Computed values

non-crystalline HfO2 with an areal fluorine density of 6.7 atoms nm⁻², MoCl5 adsorbed on a full inhibitor layer of butanethiol (bound by BuSH + F* → C4H9S* + HF; 4.2 per nm²), less one molecule per cell,, surface cell area 1.19 nm² by transition-state theory on HSE06-D3(BJ)//r²SCAN+rVV10 (remark: not checked against measurements; one patch of a glass that a learned potential made; the slab has a lower form; with estimated vibrations) -> Arrhenius Ea for molecular desorption at 400 °C 1.11 eV, base-10 logarithm of the rate constant for desorption of the intact molecule in s⁻¹ at 250 °C 7.8, base-10 logarithm of the rate constant for desorption of the intact molecule in s⁻¹ at 400 °C 10.2, base-10 logarithm of the rate constant for desorption of the intact molecule in s⁻¹ at 550 °C 11.8